Computed values

Q: What does CCSD(T)//ωB97X-D3(BJ) give for the gas-phase dissociative ionization e⁻ + InMe2(GeH3) → InMe(GeH3) + CH3⁺ + 2 e⁻ (remark: not checked against measurements)?
A: The thermochemical threshold at 0 K is 12.48 eV.

Q: What does CCSD(T)//ωB97X-D3(BJ) give for the gas-phase dissociative ionization e⁻ + PO(OMe) → PO + OCH3⁺ (rearranged) + 2 e⁻ (remark: not checked against measurements)?
A: The thermochemical threshold at 0 K is 11.47 eV.

Q: What does ωB97M-V//ωB97X-D3(BJ) give for the gas-phase ion-pair formation e⁻ + CHF2CF2CHF2 → CHF2CF2CF2⁺ + H⁻ + e⁻ (parent molecule: 1,1,2,2,3,3-hexafluoropropane) (remark: not checked against measurements)?
A: The thermochemical threshold at 0 K is 12.36 eV.

Task: estimate the r2SCAN-D4//ωB97X-D3(BJ) result for the gas-phase dissociative electron attachment e⁻ + SiCl(OH)2 → SiCl(OH) + OH⁻ (remark: not checked against measurements).
Answer: thermochemical threshold at 0 K 2.03 eV

Task: estimate the ωB97M-V//ωB97X-D3(BJ) result for the gas-phase dissociative electron attachment e⁻ + Et2S2 → CH3CH2SSCH2 + CH3⁻ (parent molecule: diethyl disulfide) (remark: not checked against measurements).
Answer: thermochemical threshold at 0 K 3.52 eV

Q: What does r2SCAN-D4//ωB97X-D3(BJ) give for the gas-phase dissociative electron attachment e⁻ + InMe(nPr) → In(nPr) + CH3⁻ (remark: not checked against measurements)?
A: The thermochemical threshold at 0 K is 1.28 eV.

Task: estimate the ωB97M-V//ωB97X-D3(BJ) result for the gas-phase dissociative ionization e⁻ + Mo(NtBu)2H2 → Mo(NtBu)H2 + NtBu⁺ (rearranged) + 2 e⁻ (remark: not checked against measurements; the double hybrid and the other functionals disagree).
Answer: thermochemical threshold at 0 K 10.88 eV

Task: estimate the r2SCAN-D4//ωB97X-D3(BJ) result for the gas-phase dissociative electron attachment e⁻ + WH2 → WH⁻ + H (remark: not checked against measurements).
Answer: thermochemical threshold at 0 K 2.09 eV

Task: estimate the r2SCAN-D4//ωB97X-D3(BJ) result for the gas-phase DEA reaction VO(NH2)2 + e⁻ → V(NH2)2⁻ + O (remark: not checked against measurements; a ground state's spin is unsure).
Answer: thermochemical threshold at 0 K 6.72 eV

Task: estimate the PBE0-D3(BJ)//ωB97X-D3(BJ) result for the gas-phase ion-pair formation e⁻ + CH2tBu → tBu⁺ + CH2⁻ + e⁻ (parent molecule: neopentyl radical) (remark: not checked against measurements).
Answer: thermochemical threshold at 0 K 10.11 eV

Task: estimate the PBE0-D3(BJ)//ωB97X-D3(BJ) result for dissociative electron attachment to gas-phase CHI2 yielding H⁻ and CI2 (remark: not checked against measurements).
Answer: thermochemical threshold at 0 K 3.36 eV

Q: What does CCSD(T)//ωB97X-D3(BJ) give for the gas-phase dissociative ionization e⁻ + ZrH → Zr + H⁺ + 2 e⁻ (remark: not checked against measurements; a ground state's spin is unsure; an atom's spin-orbit lowering may be too small)?
A: The thermochemical threshold at 0 K is 15.95 eV.